{"formula": "the gas-phase reaction Ga(OMe)3 + H2O → Ga(OH)(OMe)2 + MeOH", "xc": "transition-state theory on ωB97M-V//PBE0-D3(BJ)", "remark": "not checked against measurements; the saddle lies below the separated products; the reactants first form a complex; the barrier from the reactants' complex may be much higher", "log10 of the rate per molecule in s⁻¹ under 100 Pa of the co-reactant (200 °C)": 6.0, "log10 of the rate per molecule in s⁻¹ under 100 Pa of the co-reactant (300 °C)": 5.3, "log10 of the rate per molecule in s⁻¹ under 100 Pa of the co-reactant (400 °C)": 4.9}